Cd4HgSSe4 (R3m) was studied in PBEsol (remark: without LO-TO splitting), where its ω_max(Γ) equals 271 cm-1.

Hf2Zr3S10 (C2/m) was studied in PET-OMAD-S+D3(BJ) (machine-learned potential) (remark: without LO-TO splitting), where its ω_max(Γ) equals 340 cm-1.

Ga2SeTe (Cm) was studied in MACE-MPA-0+D3(BJ) (machine-learned potential) (remark: without LO-TO splitting), where its ω_max(Γ) equals 268 cm-1.

Within PBEsol, NaO2Sb (C2/c) (remark: without LO-TO splitting) is found to have an ω_max(Γ) of 580 cm-1.

Within PBEsol, NiPdSi2 (P21/m) (remark: without LO-TO splitting) is found to have an ω_max(Γ) of 394 cm-1.

Within PBE, AlGaNP (P3m1) (remark: without LO-TO splitting) is found to have an ω_max(Γ) of 650 cm-1.

CoNaOTe (R3m) was studied in SevenNet-l3i5 (machine-learned potential) (remark: without LO-TO splitting), where its ω_max(Γ) equals 338 cm-1.

Within SevenNet-l3i5 (machine-learned potential), NbVC (P3m1) (remark: without LO-TO splitting) is found to have an ω_max(Γ) of 612 cm-1.

BiCu2Sn (P-6m2) was studied in optB88-vdW (remark: without LO-TO splitting), where its ω_max(Γ) equals 202 cm-1.

CoGe2Mo (P21) was studied in PET-OMat-S (machine-learned potential) (remark: without LO-TO splitting), where its ω_max(Γ) equals 294 cm-1.

Within PET-MAD-S 1.6 (machine-learned potential), CdS3Te2Zn4 (R3m) (remark: without LO-TO splitting) is found to have an ω_max(Γ) of 328 cm-1.

Within rev-vdW-DF2, MoSeTe (P63mc) (remark: without LO-TO splitting) is found to have an ω_max(Γ) of 315 cm-1.

Within MACE-MPA-0+D3(BJ) (machine-learned potential), Bi2Sb2S3Te3 (C2/m) (remark: without LO-TO splitting) is found to have an ω_max(Γ) of 241 cm-1.

CoRh (P63/mmc) was studied in PET-OMat-S (machine-learned potential) (remark: without LO-TO splitting), where its ω_max(Γ) equals 248 cm-1.

W2Mo5 (R-3m) was studied in PET-MAD-S 1.6 (machine-learned potential) (remark: without LO-TO splitting), where its ω_max(Γ) equals 202 cm-1.

GeNiPtSi (Pmn21) was studied in PBE (remark: without LO-TO splitting), where its ω_max(Γ) equals 431 cm-1.